DFT results

Compound; Space group; System; Method; Remark; Result
β-Si3N4 (0001) surface with NH2 and NH coverages of 6.0 and 6.0 nm⁻², loaded with 5.3 nm⁻² HCl; -; one impact of a neutral 25 eV Ar atom, incident along the normal, on a line that passes 1.56 Å from Cl 2.5 Å above the top and 0.60 Å from H 0.7 Å above the top, slab at 0 K, depths below the host's highest atom, negative above it; r2SCAN molecular dynamics; one trajectory, not a mean; "potential energy change ΔV at 39 fs along the trajectory 2.15 eV; potential energy change ΔV at 46 fs along the trajectory 4.64 eV; potential energy change ΔV at 71 fs along the trajectory 11.91 eV; potential energy change ΔV at 72.4 fs along the trajectory 12.20 eV; potential energy change ΔV at 206.8 fs along the trajectory 11.19 eV; potential energy change ΔV at 329 fs along the trajectory 8.73 eV"
a-GaZnO (Ga:Zn = 2:1); -; "Ga atom (with a share of the trapped electrons; neighbours O at 1.79, 1.97 and 1.99 Å; nearest metal Ga at 2.44 Å; 1.23 Å from the defect) at an O vacancy (charge 0; the missing O was bonded to 2 Ga and 1 Zn; nearest metals Ga at 1.2 Å, Ga at 1.5 Å, Zn at 2.7 Å, Ga at 3.5 Å and Zn at 3.6 Å)"; LAK ΔSCF on r2SCAN geometries; "not checked against measurements; a learned potential made the glass; includes a lasting rearrangement of the glass"; Ga 2p core-level binding energy shift relative to the Ga average in the defect-free film -0.29 eV
fluorinated monoclinic HfO2(-111), with 18.3 F per nm²; -; one impact of a neutral 25 eV Ar atom, incident at 30° from the normal, on a line that passes 1.72 Å from F 1.0 Å above the top and 1.09 Å from Hf 0.5 Å below the top, slab at 0 K, depths below the host's highest atom, negative above it; r2SCAN molecular dynamics; one trajectory, not a mean; "kinetic energy carried by the projectile 1.2 fs into the trajectory 25.02 eV; kinetic energy carried by the projectile 7.1 fs into the trajectory 24.95 eV; kinetic energy carried by the projectile 13 fs into the trajectory 24.39 eV; kinetic energy carried by the projectile 19 fs into the trajectory 22.78 eV; kinetic energy carried by the projectile 25.1 fs into the trajectory 20.93 eV; kinetic energy carried by the projectile 31.5 fs into the trajectory 16.08 eV"
monoclinic zirconium dioxide; P2_1/c; Y–Mg defect pair (Y_Zr–Mg_Zr), charge 0, spin 1/2, about C1 symmetry, nucleus: O with 3 Zr at 2.06 to 2.16 Å, 3.33 Å from the atom with the most spin; HSE06; -; p-projected spin magnetization within the atom's PAW sphere 0.056 electrons